DFT results

hybrid DFT (HSE06) gives Cs2Pb(NO3)2Cl2 (space group No. 141) an ε_inf of 2.93, a refractive index of 1.71, a birefringence Δn of 0.059, an optical reflectivity at photon energies below E_g of 0.069 and an electronic polarizability of 25.0 Å³ per formula unit.